{"formula": "HfSiO4", "sg": "I41/amd", "xc": "r2SCAN", "STH binding energy [eV]": 0.36, "self-trapped hole (STH) level above E_v [eV]": 1.36}